Q: What does PBEsol+DMFT give for substitutional Cd on the Fe site in ZnFe$_2$MnN (No. 123) (1 in 12)?
A: The largest long-lived d-shell local moment in the paramagnetic state is 1.937 Bohr magnetons and the largest instantaneous d-shell moment m$_{inst}$ is 2.617 Bohr magnetons.